MgZrAl, (10$\bar{1}$0)-oriented film, about 14 Å thick (on the ordered crystal's own axes)
functional: TASK
calculated band gap E$_{g}$: 0.00 eV